First-principles data

crystal  space group  method  remark  highest phonon wavenumber at q = 0 (without LO–TO splitting) [cm-1]
Cu2Ga2SeTe3  C2  r2SCAN  without LO-TO splitting  222
Ru$_{5}$Ni  P$\bar{6}$m2  PBEsol  without LO-TO splitting  276
H6MnNa3  R-3  PBEsol  without LO-TO splitting  1806
V3Cu  Cmmm  PET-OMAD-S (machine-learned potential)  without LO-TO splitting  279